formula & system & functional & remark & result \\
\hline
a-Si₃N₄ (NH₂ areal density = 4.3 nm⁻², NH areal density = 4.3 nm⁻²) & etch step (*N)2(*NH)Si(NH2) + HF(g) + H2O(g) → (*N)(*NH)SiF(NH2) + *NH + H2O(g) (HF breaking the Si-N back bond (to *N), with H2O as the proton's relay), at the Si that starts bonded to N at 1.71, N at 1.71, N at 1.81 and N at 1.85 Å, whose 1.81 Å bond breaks, 1.16 nm² cell & HSE06-D3(BJ)//r2SCAN+rVV10 & not checked against measurements; one patch of a glass that a learned potential made; one site of one small amorphous model; the surface is metastable, as it has a lower form & coadsorption energy E_coads of both reactant molecules (negative = bound) -1.69 eV; E(separated products) − E(separated reactants) at the best site found -2.14 eV \\
amorphous SiO2 with 4.1 OH per nm² & etch step (*O)3Si(OH) + HF(g) + HF(g) → (*O)2SiF(OH) + *OH + HF(g) (HF breaking the Si-O back bond, with a second HF as the proton's relay), at a site where one Si atom starts bonded to O at 1.59, O at 1.61, O at 1.64, O at 1.65 Å, 1.45 nm² cell & r2SCAN+rVV10 & one patch of a glass that a learned potential made; one site of one small amorphous model; the saddle covers only part of the step; the surface is metastable, as it has a lower form & zero-point correction to the activation barrier from the adsorbed state -0.10 eV \\
the aqueous cleavage of the Ge-Ge bond of Ge(OH)3-GeH3 (a cluster model of germanium) by water (helped by NH3) & 3 further explicit waters, etchant at 1 mol/L, associative path & PBE0-D3(BJ)/SMD//B3LYP-D4 & this method missed its lab check & relative Gibbs energy of the post-reaction complex (25 °C, separated reactants as zero) 37.2 kJ mol⁻¹ \\
clean AlAs(001)-c(4×4)β & reaction Sb2(g) → Sb2* (adsorption of a growth species), 1.28 nm² cell & HSE06-D3(BJ)//r2SCAN+rVV10 & a bond of the slab itself opens; its k-points omit Γ, so the gap may be too wide & calculated E_gap of the thin slab (with surface states) before adsorption 1.64 eV; top of the occupied states of the slab before adsorption, relative to vacuum -5.55 eV; lowest unoccupied level of the slab before adsorption, relative to vacuum -3.92 eV \\
MoO2I2 adsorbed on Mo(321) precovered with 16.2 B per nm² & 1.11 nm² cell & RPBE//rev-vdW-DF2 & the same calculation in rev-vdW-DF2 missed its lab check on clean surfaces; it may split as it lands; the search may have missed a lower arrangement of the layer; the clean surface was searched harder than the layer & ΔE_ads relative to the clean surface (positive = weaker adsorption) 3.30 eV \\
reaction Rh(MeCp)(chd)(g) + 33/4 CH3OH(g) → Rh(s) + 33/4 CO(g) + 12 CH4(g) & chd: 1,3-cyclohexadiene & r2SCAN+rVV10//rev-vdW-DF2 & this method missed its lab check, putting depositions too far uphill & ZPE-uncorrected reaction energy (electronic energies only) 0.10 eV; Gibbs free energy of reaction at 200 °C and 1 bar partial pressure of each gas -8.46 eV; Gibbs free energy of reaction at 300 °C and 1 bar partial pressure of each gas -9.99 eV; Gibbs free energy of reaction at 400 °C and 1 bar partial pressure of each gas -11.50 eV \\
GaF₃(011̄2) at its fivefold site & ligand transfer F* + B(CH3)3 → CH3* + BF(CH3)2, which hands CH3 to a top Ga atom (originally bonded to 5 F), 2.01 nm² cell & transition-state theory on ωB97M-V//r2SCAN+rVV10 & r2SCAN+rVV10 missed its lab check on barriers; a lower path may exist; the products lie above the transition state & lg(k/s⁻¹) at 150 °C, reactant already adsorbed 9.6; lg(k/s⁻¹) at 250 °C, reactant already adsorbed 10.2; lg(k/s⁻¹) at 350 °C, reactant already adsorbed 10.6 \\
β-Ga₂O₃ & Rh replacing Ga (Rh_Ga), charge +1, spin 1/2, on the Ga site with 6 O at a mean 2.00 Å, about Cs symmetry, nucleus: O with 2 Ga at 1.88 Å and 1 Rh at 1.93 Å, 1.93 Å from the atom with the most spin & DFT-HSE06 & - & isotropic part of the ¹⁷O hyperfine tensor -18.3 MHz; ¹⁷O anisotropic HFCC A_aniso (A∥ = A_iso + 2A_aniso) -26.6 MHz; eQV_zz/h at the ¹⁷O nucleus 4.58 MHz; η 0.86; integrated spin magnetization in the atom's Voronoi volume 0.153 electrons; s-projected spin magnetization within the atom's PAW sphere 0.003 electrons \\
amorphous In-Ga-Zn oxide (In:Ga:Zn = 1:3:6) & O atom (neighbours Ga at 1.79 Å (which has 4 O), Zn at 1.91 Å (4 O), Zn at 1.94 Å (4 O)), defect-free, quenched sample 6, 1 eV broadening, energy scale calibrated to ZnO's measured peak & r2SCAN with a full core hole & not checked against measurements; a learned potential made the glass & peak photoabsorption cross section in the single-peaked O K-edge spectrum 1.20 Mb \\
clean TiN(100) after substituting O for N at 5.6 nm⁻² & recoil ejection of TiO2 from the surface, kick along the outward normal to the group TiO2 as a whole with ligands that it shared with its neighbours, which has 3 Ti-N and 8 O-Ti bonds to the surface and whose Ti lies 0.27 Å below the highest atom, 0.71 nm² cell at 0 K, one trajectory after a recoil of 17.42 eV & r2SCAN molecular dynamics & - & net rise of the TiO₂ over the first 8.35 fs 0.530 Å; net rise of the TiO₂ over the first 17.23 fs 1.06 Å; net rise of the TiO₂ over the first 26.5 fs 1.55 Å; net rise of the TiO₂ over the first 36.37 fs 2.01 Å; net rise of the TiO₂ over the first 50.58 fs 2.56 Å; net rise of the TiO₂ over the first 63.08 fs 3.00 Å \\
hexagonal BN & N–H defect pair (N_B–Hᵢ), at the measured lattice, charge -2, spin 1/2, about C1 symmetry, nucleus: B with 4 N at 1.53 to 1.56 Å, 1.56 Å from the atom with the most spin & DFT-HSE06 & - & ¹¹B quadrupolar coupling constant CQ 0.74 MHz; η 0.10; integrated spin magnetization in the atom's Voronoi volume 0.000 electrons; s-projected spin magnetization within the atom's PAW sphere -0.003 electrons; p contribution to the site's PAW-sphere spin magnetisation -0.011 electrons \\
(111) facet of In₂O₃ in the bixbyite structure, hydroxylated to 3.4 bridging OH per nm² & C atom (in C2H6In; bonded to 3 H and In; C-In 2.17 Å) of the adsorbed product of the step O-H* + InMe3 → O-InMe2* + CH4, coverage 0.56 per nm² & HSE06 ΔSCF on r2SCAN+rVV10 geometries & its lab check passed, but had no case like this; the product may have lower forms & binding energy Eb of the carbon 1s level with respect to the vacuum level of the surface without adsorbates (calibrated to one measured line) 288.39 eV \\
a (101) superlattice of rutile TiO2 and SnO2 & 3 and 1 cation planes in turn, stress-free, space group Pc, the ideal rutile cell's axes, single domain at 0 K and fixed strain & DFT-PBEsol & the same calculation in r2SCAN+rVV10 missed its lab check; the rutile cell can't hold a distortion that may lower it; functionals disagree on whether it's polar; the cell is polar, so this may be a frozen ferroelectric's response; undoped rutile TiO2 comes out much too soft & min. principal dielectric constant (static) 43.8; intermediate principal static relative permittivity 72.4; largest principal static dielectric constant 78.6 \\
Ga-Zn-O in the amorphous phase (Ga:Zn at. ratio 1:2) & O atom (neighbours Zn at 1.88 Å (which has 4 O), Zn at 1.91 Å (3 O), Zn at 1.93 Å (4 O)), defect-free, quenched sample 4, 1 eV broadening, energy scale calibrated to ZnO's measured peak & r2SCAN with half a core hole & not checked against measurements; a learned potential made the glass & σ_peak (O K-edge absorption, 1st of 4 peaks) 1.11 Mb; O K-edge XAS peak cross-section (peak 2 of 4) 1.14 Mb; σ_abs at the 3rd of 4 O K-edge peaks 0.51 Mb; O K-edge XAS peak cross-section (peak 4 of 4) 0.54 Mb \\
the reaction CoCp(CO)2* → Co(cyclo[CCHCHCHCH])(CO)2* + H* on Co/Si-terminated CoSi(100) precovered with 1.9 (Cp) per nm² & 1.56 nm² cell & RPBE//rev-vdW-DF2 & - & apparent activation barrier, referenced to the gas-phase reactant 0.41 eV; TS energy shift, covered minus clean surface, gas-referenced 0.86 eV \\
Ga-Zn-O in the amorphous phase (Ga:Zn at. ratio 5:1) & Ga atom (bonded to 4 O; 3.76 Å from the defect) at interstitial H (charge +1; as a hydroxyl; nearest metals Ga at 2.5 Å, Ga at 2.5 Å, Ga at 2.8 Å, Zn at 3.1 Å and Zn at 3.3 Å) & DFT-r2SCAN & not checked against measurements; a learned potential made the glass; without the cell's charged background, about 0.2 eV higher per unit of positive charge; with the core hole its sign may differ & initial-state Ga 1s core-level binding energy shift relative to the Ga average in the defect-free film -0.12 eV; defect-induced initial-state shift in the Ga 1s binding energy of the same atom 0.07 eV \\